Calculated properties

ScAl5N6 (P3m1)
functional: PBEsol
mean electron effective mass: 0.96 electron masses

C15b Laves phase MgCu4Sn, (001) in-plane biaxial strain of +2%
functional: PBEsol
remark: without LO-TO splitting
highest zone-center phonon frequency: 302 cm⁻¹

tetragonal Be1 S2 Zn1 (P-4m2, No. 115), (001) in-plane biaxial strain of -1.5%
functional: PBE0
computed smallest direct gap: 4.978 eV

monoclinic Cd1 Mg2 Se4 Zn1 (Cm, No. 8), (001)-plane biaxial strain: +1.6%, cell clamped out of plane
functional: GLLB-SC
computed smallest direct gap: 2.889 eV